Computed values

According to transition-state theory on optB88-vdW//r2SCAN+rVV10 (no better than guessing on published processes), the initial uptake of bis(cyclopentadienyl)cobalt after the inhibitor acetylacetone (enol) (100 Pa; a full layer wherever it stays) on bare Cu(111) versus amorphous SiO2 with 4.1 OH per nm² (precursor at 10 Pa) (remark: r2SCAN+rVV10 missed its lab check on sticking probabilities; first steps on ideal surfaces, not a film's selectivity; one patch of a glass that a learned potential made; the slab has a lower form; this approach missed its lab check on selectivity; uptake on Cu(111) is rough) has a log10 of the uptake rate on Cu(111) over that on SiO2 (150 °C) of 2.2, a log10 of the uptake rate on Cu(111) over that on SiO2 (250 °C) of 0.6 and a log10 of the uptake rate on Cu(111) over that on SiO2 (350 °C) of -0.5.